First-principles data

crystal & case & method & remark & ¹⁷O quadrupolar coupling constant C_Q [MHz] \\
\hline
underdense amorphous InGaZnO4 of density 4.75 g/cm³ & O atom (bonded to 1 In, 1 Ga and 1 Zn at 1.80 to 2.10 Å), defect-free, quenched sample 4 & HSE06 on r2SCAN geometries & such values missed their lab check; a learned potential made the glass & 4.82 \\